We ran HSE06+D3(BJ)//r2SCAN+rVV10 on a 2-atom Fe cluster on bare Ge(100), with buckled dimers (p(2×2)) (lowest form found, including any reaction with the surface) (remark: the same calculation in r2SCAN+rVV10 missed its lab check; an atom lies within the surface; it reacts with the surface, and a lower structure may well be missing) and found that its binding energy per atom against free atoms (positive if bound) is 2.71 eV.
When the Sn_2 cluster on α-cristobalite SiO2(101) (2.4 OSiMe3/nm², 2.4 OH/nm²) (most favorable adsorption geometry found, cluster unreacted with the surface) is calculated with HSE06+D3(BJ)//r2SCAN+rVV10 (remark: the same calculation in r2SCAN+rVV10 missed its lab check; may include a change of the surface itself; an atom lies within the surface), the binding energy per atom against free atoms (positive if bound) is 1.65 eV.
When a 3-atom Mn cluster on bare Si(100), with buckled dimers (p(2×2)) (lowest form found, unreacted with the surface) is calculated with rev-vdW-DF2 (remark: the same calculation in r2SCAN+rVV10 missed its lab check; an atom lies within the surface; the flat form isn't level), the binding energy per atom against free atoms (positive if bound) is 2.98 eV.